{"compound": "PtSSe/ZrS2 heterobilayer (top/bottom) in AbC/BaC stacking, upper layer Se-Pt-S bottom to top", "system": "bottom-up stacking notation, uppercase anions, strained into a commensurate 1×1 cell", "method": "r2SCAN+rVV10", "remark": "not checked against measurements", "energy of the top of the valence band measured from the vacuum level on the upper side, at 0.41 of the distance from Γ to K [eV]": -6.658, "fraction of the VBM state localized on layer 1 from the bottom [%]": 2, "fraction of the VBM state localized on layer 2 from the bottom [%]": 98, "M-point conduction-band minimum (CBM) measured from the upper-surface vacuum level [eV]": -6.146, "layer-projected weight of the conduction band minimum (CBM) on layer 1 from the bottom [%]": 99, "layer-projected weight of the conduction band minimum (CBM) on layer 2 from the bottom [%]": 1}